1. protolytic cleavage of a ligand from TaF5 by HN(CH3)2 yielding Ta(N(CH3)2)F4 and HF in the gas phase: transition-state theory with Eckart tunneling on PW6B95-D3(BJ)//ωB97X-D3(BJ) (remark: the same calculation in ωB97M-V missed its lab check on rates; the pair may be trapped as a complex) log10 of the bimolecular rate constant in cm³/(molecule·s) at 100 °C (high-pressure limit) -19.6, log10 of the bimolecular rate constant in cm³/(molecule·s) at 200 °C (high-pressure limit) -18.3, log10 of the bimolecular rate constant in cm³/(molecule·s) at 300 °C (high-pressure limit) -17.4, log10 of the bimolecular rate constant in cm³/(molecule·s) at 400 °C (high-pressure limit) -16.7
2. the gas-phase reaction RuO4 + Si(OH)(OSiH3)3 → RuO3(OSi(OSiH3)3)(OH), second reactant: a molecular model of a lone silanol; surface modeled: silica: transition-state theory with Eckart tunneling on PW6B95-D3(BJ)//ωB97X-D3(BJ) (remark: not checked against measurements) log10 of the bimolecular rate constant in cm³/(molecule·s) at 100 °C (high-pressure limit) -31.0, log10 of the bimolecular rate constant in cm³/(molecule·s) at 200 °C (high-pressure limit) -27.7, log10 of the bimolecular rate constant in cm³/(molecule·s) at 300 °C (high-pressure limit) -25.6, log10 of the bimolecular rate constant in cm³/(molecule·s) at 400 °C (high-pressure limit) -24.0
3. the gas-phase reaction Ru(chd)(CO)2 + Si(CH3)(OSiH3)3 → Ru(Si(OSiH3)3)(CH3)(chd)(CO)2, second reactant: a molecular model of a methyl; surface modeled: a low-k organosilicate; chd: 1,3-cyclohexadiene: transition-state theory with Eckart tunneling on ωB97M-V//ωB97X-D3(BJ) (remark: not checked against measurements) log10 of the bimolecular rate constant in cm³/(molecule·s) at 100 °C (high-pressure limit) -22.0, log10 of the bimolecular rate constant in cm³/(molecule·s) at 200 °C (high-pressure limit) -21.0, log10 of the bimolecular rate constant in cm³/(molecule·s) at 300 °C (high-pressure limit) -20.3, log10 of the bimolecular rate constant in cm³/(molecule·s) at 400 °C (high-pressure limit) -19.8
4. gas-phase reaction Si(CH3)3(N(CH3)2) + Si(NH2)4 → Si(CH3)3(NHSi(NH2)3) + HN(CH3)2, second reactant: a molecular model of an amino group; surface modeled: silicon nitride: transition-state theory with Eckart tunneling on PBE0-D3(BJ)//ωB97X-D3(BJ) (remark: not checked against measurements) log10 of the bimolecular rate constant in cm³/(molecule·s) at 100 °C (high-pressure limit) -33.1, log10 of the bimolecular rate constant in cm³/(molecule·s) at 200 °C (high-pressure limit) -29.5, log10 of the bimolecular rate constant in cm³/(molecule·s) at 300 °C (high-pressure limit) -27.2, log10 of the bimolecular rate constant in cm³/(molecule·s) at 400 °C (high-pressure limit) -25.5
5. abstraction reaction RhCl(CO)2 + SiCl3 → Rh(CO)2 + SiCl4 in the gas phase: transition-state theory with Eckart tunneling on ωB97M-V//ωB97X-D3(BJ) (remark: not checked against measurements; in ωB97M-V at 300 °C it's limited by collisions, so only an upper bound; part of the path wasn't followed, so the barrier may be higher; overstated, as the saddle lies below the reactants) log10 of the bimolecular rate constant in cm³/(molecule·s) at 100 °C (high-pressure limit) -9.6, log10 of the bimolecular rate constant in cm³/(molecule·s) at 200 °C (high-pressure limit) -9.6, log10 of the bimolecular rate constant in cm³/(molecule·s) at 300 °C (high-pressure limit) -9.5, log10 of the bimolecular rate constant in cm³/(molecule·s) at 400 °C (high-pressure limit) -9.5
6. the gas-phase ligand exchange HfI4 + Al(CH3)3 → Hf(CH3)I3 + Al(CH3)2I: transition-state theory with Eckart tunneling on PBE0-D3(BJ)//ωB97X-D3(BJ) (remark: not checked against measurements; a lower saddle may exist; one step's saddle wasn't found in DFT; overstated, as the saddle lies below the reactants) log10 of the bimolecular rate constant in cm³/(molecule·s) at 100 °C (high-pressure limit) -15.4, log10 of the bimolecular rate constant in cm³/(molecule·s) at 200 °C (high-pressure limit) -15.2, log10 of the bimolecular rate constant in cm³/(molecule·s) at 300 °C (high-pressure limit) -15.0, log10 of the bimolecular rate constant in cm³/(molecule·s) at 400 °C (high-pressure limit) -14.8
7. gas-phase reaction MoCl5 + SiF(OH)(OSiH3)2 → Mo(OSiF(OSiH3)2)Cl4 + HCl, second reactant: a molecular model of a silanol beside a fluoride; surface modeled: silica: transition-state theory with Eckart tunneling on PBE0-D3(BJ)//ωB97X-D3(BJ) (remark: not checked against measurements) log10 of the bimolecular rate constant in cm³/(molecule·s) at 100 °C (high-pressure limit) -17.8, log10 of the bimolecular rate constant in cm³/(molecule·s) at 200 °C (high-pressure limit) -17.7, log10 of the bimolecular rate constant in cm³/(molecule·s) at 300 °C (high-pressure limit) -17.6, log10 of the bimolecular rate constant in cm³/(molecule·s) at 400 °C (high-pressure limit) -17.5
8. the gas-phase reaction MoCl5 + Si(NH2)4 → Mo(NHSi(NH2)3)Cl4 + HCl, second reactant: a molecular model of an amino group; surface modeled: silicon nitride: transition-state theory with Eckart tunneling on PW6B95-D3(BJ)//ωB97X-D3(BJ) (ωB97X-V for some structures) (remark: not checked against measurements; another of the model's groups binds in the highest saddle, which may lie too low; overstated, as the saddle lies below the reactants) log10 of the bimolecular rate constant in cm³/(molecule·s) at 100 °C (high-pressure limit) -14.1, log10 of the bimolecular rate constant in cm³/(molecule·s) at 200 °C (high-pressure limit) -14.5, log10 of the bimolecular rate constant in cm³/(molecule·s) at 300 °C (high-pressure limit) -14.8, log10 of the bimolecular rate constant in cm³/(molecule·s) at 400 °C (high-pressure limit) -15.0
9. gas-phase reaction Hf(MeCp)2(CH3)2 + B(OH)(OSiH3)2 → Hf(OB(OSiH3)2)(MeCp)(CH3)2 + MeCpH, second reactant: a molecular model of boron's hydroxyl; surface modeled: silica; MeCpH: 1-methylcyclopentadiene: transition-state theory with Eckart tunneling on r2SCAN-D4//ωB97X-D3(BJ) (remark: not checked against measurements; part of the path wasn't followed, so the barrier may be higher) log10 of the bimolecular rate constant in cm³/(molecule·s) at 100 °C (high-pressure limit) -24.5, log10 of the bimolecular rate constant in cm³/(molecule·s) at 200 °C (high-pressure limit) -22.8, log10 of the bimolecular rate constant in cm³/(molecule·s) at 300 °C (high-pressure limit) -21.7, log10 of the bimolecular rate constant in cm³/(molecule·s) at 400 °C (high-pressure limit) -20.9
10. the gas-phase ligand exchange GeCl4 + Al(C2H5)3 → GeCl3CH2CH3 + Al(C2H5)2Cl: transition-state theory with Eckart tunneling on r2SCAN-D4//ωB97X-D3(BJ) (remark: not checked against measurements) log10 of the bimolecular rate constant in cm³/(molecule·s) at 100 °C (high-pressure limit) -21.6, log10 of the bimolecular rate constant in cm³/(molecule·s) at 200 °C (high-pressure limit) -20.4, log10 of the bimolecular rate constant in cm³/(molecule·s) at 300 °C (high-pressure limit) -19.5, log10 of the bimolecular rate constant in cm³/(molecule·s) at 400 °C (high-pressure limit) -18.9
11. ligand-exchange pathway from WF6 + Si2H6 to WHF5 + SiH3SiH2F in the gas phase: transition-state theory with Eckart tunneling on r2SCAN-D4//ωB97X-D3(BJ) (remark: not checked against measurements) log10 of the bimolecular rate constant in cm³/(molecule·s) at 100 °C (high-pressure limit) -29.4, log10 of the bimolecular rate constant in cm³/(molecule·s) at 200 °C (high-pressure limit) -26.1, log10 of the bimolecular rate constant in cm³/(molecule·s) at 300 °C (high-pressure limit) -24.0, log10 of the bimolecular rate constant in cm³/(molecule·s) at 400 °C (high-pressure limit) -22.4
12. reaction of ZnCl2 with SiH4 to form Zn(SiH3)Cl and HCl in the gas phase: transition-state theory with Eckart tunneling on ωB97M-V//ωB97X-D3(BJ) (remark: not checked against measurements) log10 of the bimolecular rate constant in cm³/(molecule·s) at 100 °C (high-pressure limit) -34.0, log10 of the bimolecular rate constant in cm³/(molecule·s) at 200 °C (high-pressure limit) -29.3, log10 of the bimolecular rate constant in cm³/(molecule·s) at 300 °C (high-pressure limit) -26.1, log10 of the bimolecular rate constant in cm³/(molecule·s) at 400 °C (high-pressure limit) -23.9